WMo2O6 (space group P3m1); DFT (PBE); hole mass (harmonic mean over directions) 0.526 m_e
Bi2Al4O9 (space group Pbam), -1.5% biaxial strain in the (001) plane; DFT (PBEsol); hole mass (harmonic mean over directions) 1.895 m_e; energy relative to the unstrained cell 4.415 meV/atom; mean in-plane stress, positive in tension -3.711 GPa
ordered Hf0.5Zr0.5O2 (space group P21/m); DFT (PBEsol) (remark: doubtful); hole mass (harmonic mean over directions) 1.820 m_e
3R-MoSSe (space group R3m), +2% axial strain along [11-20] at fixed cross-section; GFN1-xTB (tight binding); hole mass (harmonic mean over directions) 1.139 m_e; energy relative to the unstrained cell 3.148 meV/atom; uniaxial stress, positive in tension 2.624 GPa